Within r2SCAN, tetragonal AuPd3 (space group I4/mmm) (biaxial ε_∥ = -2.25%, (100) plane) (remark: without LO-TO splitting) is found to have a highest-frequency Γ mode without LO–TO splitting of 210 cm-1.
Within HSE06, cubic AuInIrZr (space group F-43m) (remark: without LO-TO splitting) is found to have a highest-frequency Γ mode without LO–TO splitting of 169 cm-1.
Within MACE-MPA-0 (machine-learned potential), tetragonal AlLuOY2 (space group P4/mmm) (at a pressure of 10 GPa) (remark: without LO-TO splitting) is found to have a highest-frequency Γ mode without LO–TO splitting of 449 cm-1.
Within PET-OMAD-S (machine-learned potential), Ti3CoIr2Al6 (space group Cmmm) (at 10 GPa) (remark: without LO-TO splitting) is found to have a highest-frequency Γ mode without LO–TO splitting of 386 cm-1.
rhombohedral Cd2Pt3Si (space group R-3m) was studied in PBEsol (remark: without LO-TO splitting), where its highest-frequency Γ mode without LO–TO splitting equals 347 cm-1.
monoclinic As2BeIn2P2Sn (space group C2) was studied in PBEsol (remark: without LO-TO splitting), where its highest-frequency Γ mode without LO–TO splitting equals 541 cm-1.
Within PBEsol, Ca2MnO3 (space group Immm) (remark: without LO-TO splitting) is found to have a highest-frequency Γ mode without LO–TO splitting of 658 cm-1.
Within PBEsol, tetragonal ordered Sn0.3Si0.7 (space group I-4m2) (at a pressure of 1 GPa) (remark: without LO-TO splitting) is found to have a highest-frequency Γ mode without LO–TO splitting of 469 cm-1.